* carborundum (SiC) (space group #136), -3% uniaxial strain along [100], other dimensions held: PBE0 calculated direct gap E_g,dir 4.268 eV; vs experiment: unstrained SiC (3C, F-43m): smallest direct gap = 6.0 eV (298 K)
* CaAgSCl (space group #160): DD-PBE0 calculated direct gap E_g,dir 3.404 eV